{"formula": "cubic Al (aluminum)", "sg": "Fm-3m", "case": "freestanding [111]-oriented nanowire, 1.27 nm in diameter,, longitudinal transport at 300 K, 55 atoms per period", "xc": "DFT-r2SCAN", "remark": "not checked against measurements", "ballistic conductance (Fermi level shifted by -0.2 eV) [G₀]": 9.34, "ballistic conductance (Fermi level shifted by -0.1 eV) [G₀]": 10.5, "ballistic conductance (Fermi level shifted by +0.1 eV) [G₀]": 12.4, "ballistic conductance (Fermi level shifted by +0.2 eV) [G₀]": 13.4}